Simulation summary

According to DFT-r2SCAN, RbKSb₂S₄ (C2) (+1.6% (001) biaxial strain, out-of-plane dimension fixed) has a theoretical Eg (direct) of 2.075 eV.